According to rev-vdW-DF2//r2SCAN+rVV10, the reaction C5H7N2* + H2 → IMe + H* at a full inhibitor layer of 1,3-dimethylimidazol-2-ylidene (bound by IMe → C5H7N2* + ½ H2; 3.8 per nm²) on bare Ru(0001) (1.57 nm² cell) (remark: r2SCAN+rVV10 missed its lab check on layers' densities and losses) has a ΔE_rxn (separated reactants → adsorbed products) of -0.20 eV, a reaction energy from the separated reactants to the separated products of 1.31 eV, an E(separated products) − E(separated reactants), with the surface annealed of 1.17 eV and an energy of desorption of the volatile product of 1.50 eV.

According to rev-vdW-DF2//r2SCAN+rVV10, H2 adsorbed on a full inhibitor layer of methanethiol (bound by MeSH → CH3S* + ½ H2; 8.1 per nm²) on bare tungsten(110) (1.48 nm² supercell) (remark: r2SCAN+rVV10 missed its lab check on layers' densities and losses) has a molecular E_ads, negative for exothermic adsorption of -0.06 eV.

At the transition-state theory on optB88-vdW//r2SCAN+rVV10 level, the reaction C6H6N* + H2O → aniline + OH* at a full inhibitor layer of aniline (bound by aniline + OH* → C6H6N* + H2O; 4.2 per nm²) on amorphous HfO2 surface bearing 6.7 OH groups per nm² (in-plane cell area 1.19 nm², pressure of the gas 10 Pa) (remark: r2SCAN+rVV10 missed its lab check on layers' densities and losses; a higher saddle may lie on the way; one patch of a glass that a learned potential made; the loss may only thin the layer) shows a common logarithm of the net per-site reaction rate in s⁻¹ at 150 °C, competition from other reactions ignored of 3.6, a common logarithm of the net per-site reaction rate in s⁻¹ at 250 °C, competition from other reactions ignored of 3.0, a common logarithm of the net per-site reaction rate in s⁻¹ at 350 °C, competition from other reactions ignored of 2.7 and a common logarithm of the net per-site reaction rate in s⁻¹ at 450 °C, competition from other reactions ignored of 2.4.

At the r2SCAN+rVV10 level, the reaction Mo(NtBu)2(NMe2)2 → Mo(NtBu)(NMe2)2* + NtBu* (Mo(NtBu)2(NMe2)2 = bis(tert-butylimido)bis(dimethylamido)molybdenum) on bare Co(0001) (1.47 nm² cell) shows a net Bader charge of the reacting Co atom at the TS of 0.26 e, a net Bader charge of the reacting Mo atom at the TS of 1.64 e and a net Bader charge of the reacting N atom at the TS of -1.18 e.

According to transition-state theory on ωB97M-V//r2SCAN+rVV10, the reaction ZnEt2 → ZnEt* + Et* (ZnEt2 = diethylzinc) on amorphous Al2O3 with 7.2 OH per nm² (1.11 nm² cell, gas at 10 Pa) (remark: r2SCAN+rVV10 missed its lab check on sticking probabilities; an approximate top, which may be no true saddle; one patch of a glass that a learned potential made; other bonds change too; the product can fall back, so it assumes a further step that takes 1 s; the slab has a lower form; with estimated vibrations) has a common logarithm of the net per-site reaction rate in s⁻¹ at 150 °C, competition from other reactions ignored of -11.6, a common logarithm of the net per-site reaction rate in s⁻¹ at 250 °C, competition from other reactions ignored of -12.0, a common logarithm of the net per-site reaction rate in s⁻¹ at 350 °C, competition from other reactions ignored of -12.3 and a common logarithm of the net per-site reaction rate in s⁻¹ at 450 °C, competition from other reactions ignored of -12.5.

At the transition-state theory on rev-vdW-DF2//r2SCAN+rVV10 level, the reaction [C4H9S]* + MoO2Cl2 → Cl* + [C4H9S]MoO2Cl at a full inhibitor layer of butanethiol (bound by BuSH + OH* → C4H9S* + H2O; 5.5 per nm²), less one molecule per cell, on OH-terminated wurtzite ZnO(0001) with a bridging hydroxyl density of 5.6 nm⁻² (in-plane cell area 1.44 nm², pressure of the gas 10 Pa) (remark: not checked against measurements; from a constrained structure, not a true saddle; the polar slab has an unscreened field; the top may be a constrained point on the way into the layer; with estimated vibrations) shows an activation energy for reaction out of the adsorbed state from the Arrhenius equation at 400 °C of 0.81 eV, a log10 of the rate constant from the adsorbed state in s⁻¹ at 400 °C of 5.0 and a log10 of the probability of reaction per gas-surface collision at 400 °C of -10.2.

At the transition-state theory on HSE06-D3(BJ)//r2SCAN+rVV10 level, the reaction O-H* + HfCl4 → O-HfCl3* + HCl at a full inhibitor layer of phenol (bound by phenol + OH* → C6H5O* + H2O; 4.1 per nm²), less one molecule per cell, on amorphous SiO2 surface bearing 4.1 OH groups per nm² (in-plane cell area 1.45 nm², pressure of the gas 10 Pa) (remark: not checked against measurements; one patch of a glass that a learned potential made; the slab has a lower form; with estimated vibrations) shows a common logarithm of the net per-site reaction rate in s⁻¹ at 150 °C, competition from other reactions ignored of -9.8, a common logarithm of the net per-site reaction rate in s⁻¹ at 250 °C, competition from other reactions ignored of -8.2 and a common logarithm of the net per-site reaction rate in s⁻¹ at 350 °C, competition from other reactions ignored of -7.0.

At the r2SCAN+rVV10 level, H2 adsorbed on amorphous MoO3 with 4.1 OH per nm² (a model of molybdenum's native oxide), carrying the product of O-H* + Ru(EtCp)(dmpd) → O-Ru(EtCp)* + Hdmpd (1.46 nm² supercell) (remark: one patch of a glass that a learned potential made; the precursor's own reaction is doubtful) shows a closest H···O contact, H of the molecule to O of the surface of 2.83 Å and a Bader net charge of the adsorbate of 0.01 e.

At the transition-state theory on HSE06-D3(BJ)//r2SCAN+rVV10 level, the reaction O-[C5H13O2Si]* + MoO2Cl2 → O-MoOCl2(O[C5H13O2Si])* at a full inhibitor layer of trimethoxy(propyl)silane (bound by Si(nPr)(OMe)3 + H* → SiC5H13O2* + CH4O; 2.0 per nm²), less one molecule per cell, on amorphous WO3 with 4.1 OH/nm² (model of the native oxide on W) (in-plane cell area 1.46 nm², pressure of the gas 10 Pa) (remark: not checked against measurements; from a constrained structure, not a true saddle; one patch of a glass that a learned potential made; with estimated vibrations) shows a log10 of the rate constant from the adsorbed state in s⁻¹ at 400 °C of -0.8.

At the transition-state theory on rev-vdW-DF2//r2SCAN+rVV10 level, the reaction [C3H4F3S]* + MoCl5 → Cl* + [C3H4F3S]MoCl4 at a full inhibitor layer of CF3C2H4SH (bound by CF3C2H4SH → C3H4SF3* + ½ H2; 5.6 per nm²), less one molecule per cell, on bare TiN(100) surface (in-plane cell area 1.78 nm², pressure of the gas 10 Pa) (remark: not checked against measurements; from a constrained structure, not a true saddle; its electronic state is in doubt; the top may be a constrained point on the way into the layer; with estimated vibrations) shows a log10 of the rate constant from the adsorbed state in s⁻¹ at 400 °C of 0.0.

At the transition-state theory on rev-vdW-DF2//r2SCAN+rVV10 level, the reaction MoF6 → MoF5* + F* on Mo(110)-(2×1)-O (0.5 ML, threefold hollow sites) (in-plane cell area 1.12 nm², pressure of the gas 10 Pa) (remark: this method missed its lab check on sticking probabilities; from a constrained structure, not a true saddle; its electronic state is in doubt; with estimated vibrations) shows a log10 of the reverse rate constant in s⁻¹ at 250 °C of 4.7.

According to optB88-vdW//r2SCAN+rVV10, tricarbonyl(trimethylenemethane)ruthenium adsorbed on a full inhibitor layer of (dimethylamino)trimethylsilane (bound by SiMe3(NMe2) → SiC5H14N* + ½ H2; 2.0 per nm²), less one molecule per cell, on bare copper(100) (1.01 nm² supercell) (remark: not checked against measurements) has a molecular E_ads, negative for exothermic adsorption of -0.85 eV.

At the transition-state theory on r2SCAN+rVV10 level, MoO2Cl2 adsorbed on Ge(100) (2×1) reconstructed surface with every dimer atom capped by one H (1.28 nm² supercell) (remark: not checked against measurements) shows an activation energy for molecular desorption from the Arrhenius equation at 250 °C of 0.36 eV, a log10 of the pre-exponential for desorption of the adsorbed molecule without reaction, in s⁻¹, at 250 °C of 16.5, a log10 of the rate coefficient for molecular desorption in s⁻¹ at 150 °C of 12.1 and a log10 of the rate coefficient for molecular desorption in s⁻¹ at 250 °C of 13.0.

According to transition-state theory on optB88-vdW//r2SCAN+rVV10, the reaction Ru(tmm)(CO)3 → Ru(tmm)(CO)2* + CO (Ru(tmm)(CO)3 = tricarbonyl(trimethylenemethane)ruthenium) at a full inhibitor layer of butanethiol (bound by BuSH + OH* → C4H9S* + H2O; 5.8 per nm²) on hydroxylated hexagonal La2O3(0001) (10.0 OH/nm²) (in-plane cell area 1.20 nm², pressure of the gas 10 Pa) (remark: not checked against measurements; from a constrained structure, not a true saddle; the slab has a lower form; the surface has many forms, and lower ones may exist; with estimated vibrations) has a log10 of the rate constant from the adsorbed state in s⁻¹ at 250 °C of -68.3.

According to ωB97M-V//r2SCAN+rVV10, the reaction Mo(NtBu)2(NMe2)* + H2 → MoH(NtBu)(NHtBu)(NMe2)* on β-Si3N4(0001) with 6.0 OH and 6.0 NH per nm², carrying the product of O-H* + Mo(NtBu)2(NMe2)2 → O-Mo(NtBu)2(NMe2)* + HNMe2 (1.50 nm² supercell) (remark: not checked against measurements; the precursor's own reaction is doubtful; the slab has a lower form) has a ΔE_rxn (separated reactants → adsorbed products) of -0.07 eV.

At the r2SCAN+rVV10 level, the reaction C4H10O3P* + H2O → BuPO3H2 + OH* at a full inhibitor layer of butylphosphonic acid (bound by BuPO3H2 + H* → PC4H10O3* + H2; 5.1 per nm²) on Si(100)-(2×1), with one H on each dimer atom (1.18 nm² cell) shows a H–O separation at the saddle point for the bond that forms of 1.06 Å, an O–Si separation at the saddle point for the bond that forms of 1.71 Å, a dTS(O–H) of the bond cleaved in the reaction of 1.40 Å, a dTS(O–Si) of the bond cleaved in the reaction of 2.56 Å, a minimum possible magnitude of the transition state's imaginary frequency of 66 cm^-1 and a ZPE correction to ETS (reference: separated reactants) of 0.04 eV.

According to transition-state theory on rev-vdW-DF2//r2SCAN+rVV10, H2 adsorbed on a full inhibitor layer of 3-hexyne (bound by hexyne → C6H9* + H*; 2.6 per nm²) on bare TiSi2 (C54) (001) (in-plane cell area 1.57 nm², pressure of the gas 10 Pa) (remark: r2SCAN+rVV10 missed its lab check on layers' densities and losses; the slab has a lower form) has a log10 θeq of the intact molecule at 250 °C, neglecting reactions of -10.1.

At the optB88-vdW//r2SCAN+rVV10 level, the reaction Ru(tmm)(CO)3 → Ru(tmm)(CO)2* + CO* (Ru(tmm)(CO)3 = tricarbonyl(trimethylenemethane)ruthenium) at a full inhibitor layer of pyridine (bound by pyridine → C5H4N* + ½ H2; 4.2 per nm²) on bare platinum(111) (1.67 nm² supercell) (remark: not checked against measurements; an unconfirmed saddle) shows a transition-state energy referenced to the reactants at infinite separation of 1.23 eV, an Ea from the adsorbed state of 1.85 eV and a change in transition-state energy on inhibition, inhibited minus uninhibited, most favourable site on each surface of 4.26 eV.

According to transition-state theory on optB88-vdW//r2SCAN+rVV10 (no better than guessing on published processes), the initial uptake of dichlorobis(cyclopentadienyl)hafnium with no inhibitor on bare Cu(111) versus hydroxylated monoclinic ZrO2(-111), with 4.5 bridging OH per nm² (precursor at 10 Pa) (remark: r2SCAN+rVV10 missed its lab check on sticking probabilities; first steps on ideal surfaces, not a film's selectivity; the limits are for a further step that takes 1 s or no time; this approach missed its lab check on selectivity; uptake on Cu(111) may be too high; uptake on ZrO2 may be too high) has a log10 uptake-rate ratio, Cu(111) over ZrO2, at 350 °C (lower bound) of -9.5, an upper end of the range of log10(rate on Cu(111) / rate on ZrO2) for uptake at 250 °C of -2.5 and an upper end of the range of log10(rate on Cu(111) / rate on ZrO2) for uptake at 350 °C of -2.6.

According to transition-state theory on HSE06-D3(BJ)//r2SCAN+rVV10, the reaction butanal → butanal* (bound by its C and its O, with one of the surface's OH pulled off it and onto the C) on Cu2O(100) with 5.6 bridging OH per nm² (a model of copper's native oxide) (1.43 nm² cell, gas at 10 Pa) (remark: r2SCAN+rVV10 missed its lab check on sticking probabilities) has an activation energy for reaction out of the adsorbed state from the Arrhenius equation at 250 °C of 1.04 eV, a log10 of the rate constant from the adsorbed state in s⁻¹ at 250 °C of 1.7, a log10 of the reverse rate constant in s⁻¹ at 250 °C of 2.1 and a log10 of the forward turnover frequency in s⁻¹ at 250 °C, neglecting the reverse reaction of -4.5.

At the transition-state theory on rev-vdW-DF2//r2SCAN+rVV10 level, the reaction MoCl5 → MoCl4* + Cl* at a full inhibitor layer of pyridine (bound by pyridine → C5H4N* + ½ H2; 5.2 per nm²) on bare cubic TaN(100), distorted (in-plane cell area 1.54 nm², pressure of the gas 10 Pa) (remark: not checked against measurements; each molecule is taken to wait as the bound ion; from a constrained structure, not a true saddle; its electronic state is in doubt; the adsorbed precursor is ionized, so this holds only at about one per cell; the ideal slab's distortion is peculiar to this cell; the reference layer relaxed to a lower form; with estimated vibrations) shows an activation energy for reaction out of the adsorbed state from the Arrhenius equation at 400 °C of 1.25 eV, a log10 of the rate constant from the adsorbed state in s⁻¹ at 400 °C of 1.0 and a log10 of the forward turnover frequency in s⁻¹ at 400 °C, neglecting the reverse reaction of 1.0.